Simulation summary

Ti3AuH3 (Pm-3n), Ti_Au^{0} center, 28-atom cell, from the pure elements
functional: r²SCAN+SOC
remark: doubtful: it includes the strain energy of another functional's geometry
formation energy E_f: 1.93 eV

MnFeAl (I4mm), (100) surface, 9.3 Å film
functional: GGA-PBEsol
remark: doubtful
specific surface energy: 2.88 J m-2

ZrTaC2 (P3m1), Pb_Ta center (site 2 of 3), 1 in 9
functional: GGA-PBEsol
N(E) within ~0.4 eV of EF: 0.281 states/eV per atom

CoCuF6 (C2/m), Cd substituting for Cu, 1 in 4
functional: rVV10
remark: doubtful
ΔE_sub: -1.83 eV

AgCu4 (P4/nmm), (100) surface, 10.8 Å film
functional: GGA-PBEsol
specific surface energy: 1.64 J m-2

alpha-TeO2, Br_O center, 1 in 16
functional: r²SCAN
remark: doubtful
ΔE_sub: 2.98 eV

Ag2Cr2SiS6 (C2/m), P_S center (3-fold site), 1 in 18
functional: r²SCAN+rVV10
remark: not the ground state
theoretical largest spacing between adjacent energy levels near the Fermi level: 0.339 eV
theoretical occupied-unoccupied gap: 0.306 eV

CdSnAsSb (R3m)
functional: GGA-PBEsol
cell volume per atom: 30.9 Å³ per atom